DFT results

1. Mg3CdTe4 [P-43m], interstitial Cu, an ordered alloy: DFT-HSE06 nearest-neighbor Cu-Te distance (charge state +1) 2.72 Å, nearest-neighbor Cu-Cd distance (charge state -1) 2.52 Å